{"formula": "amorphous InGaZnO4 of low density (5.53 g/cm³)", "case": "In atom (bonded to 5 O; 3.57 Å from the defect) at an O vacancy holding one H (charge -1; as H on metal; the missing O was bonded to 2 In and 1 Zn; nearest metals In at 2.0 Å, In at 2.1 Å, Zn at 2.7 Å, Zn at 3.5 Å and In at 3.6 Å)", "xc": "LAK on r²SCAN geometries", "remark": "such values missed their lab check, which had only other elements; a learned potential made the glass; it may ionize in a larger cell; metals trap two of the electrons, and in HSE06 such forms are almost never as stable as charge +1; the sign means little, as η is near 1", "quadrupole coupling constant C_Q of ¹¹⁵In [MHz]": 375}
{"formula": "amorphous 3:1:2 indium-gallium-zinc oxide", "case": "In atom (bonded to 5 O; 3.98 Å from the defect) at interstitial H (charge -1; as H on metal; nearest metals In at 1.8 Å, Ga at 2.2 Å, Zn at 2.3 Å, In at 3.1 Å and In at 3.3 Å)", "xc": "HSE06 on r²SCAN geometries", "remark": "such values missed their lab check, which had only other elements; a learned potential made the glass; usually not the lowest form at this charge", "quadrupole coupling constant C_Q of ¹¹⁵In [MHz]": 346}
{"formula": "amorphous 2:2:1 indium-gallium-zinc oxide", "case": "In atom (bonded to 6 O at 2.12 to 2.34 Å) (the higher in coupling of 2 such), defect-free, melt-quenched sample 7", "xc": "r²SCAN", "remark": "such values missed their lab check, which had only other elements; a learned potential made the glass", "quadrupole coupling constant C_Q of ¹¹⁵In [MHz]": 163, "asymmetry parameter η of the electric field gradient tensor": 0.29}